Simulation summary

r²SCAN and r²SCAN+rVV10 predicts that defect chalcopyrite HgGa2Se4 (I-4) has a highest linear electro-optical (Pockels) coefficient of 6.32 pm/V, a largest product of the cubed refractive index and the Pockels coefficient of 132 pm/V and a maximum electro-optic figure of merit n³r/ε (ε along the field) of 10.7 pm/V.
r²SCAN gives Ba2Zr6O13 (C2/m) a formation energy from the elements of -3.46 eV atom⁻¹.
r²SCAN predicts that Zr3Pd4Bi2Sb2 (I-42m) (temp. 300 K) has a cubic-to-harmonic force ratio in percent at classical thermal displacements of 16, a percent of heat-carrying phonon scattering due to four-phonon processes of 3 and a percentage contribution of tunneling to thermal conductivity of 2.
r²SCAN and r²SCAN+rVV10 predicts that Ge2SiAs3 (C2/m) has a highest polar LO phonon frequency of 429 cm⁻¹.
r²SCAN+SOC predicts that n-type conduction in Sr2GeF8 (C2/m) has a maximum PF/τ at 300 K of 3.5 ×10¹⁰ W/(m K² s), a maximum PF/τ at 600 K of 9.6 ×10¹⁰ W/(m K² s) and a maximum PF/τ at 900 K of 17 ×10¹⁰ W/(m K² s).
r²SCAN+U predicts that MgNi2O3 (P-3m1) (temp. 300 K) has a phonon thermal conductivity of 23 W/(m K), a monoisotopic lattice thermal conductivity of 24 W/(m K), a phonon thermal conductivity for a grain size of 100 nm of 13 W/(m K), a thermal diffusivity of the lattice of 6.5 mm²/s, a C_V of 3.53 MJ/(m³ K) and a heat-capacity-weighted anharmonic linewidth (% of frequency) of 1.1.
r²SCAN predicts that Cu2Ti3O8 (C2/m) has a slope of ω(P) for the highest-energy phonon of 3.7 cm-1/GPa, a Grüneisen parameter γ_i of the highest-wavenumber mode of 0.69, a lowest Grüneisen parameter among modes from 50 cm-1 upward of -0.22 and a volumetric elastic modulus of 130 GPa.
r²SCAN gives Y3BiO6 (R-3) a first-neighbor distance r(Y–O) of 2.22 Å and a first-neighbor distance r(Bi–O) of 2.33 Å.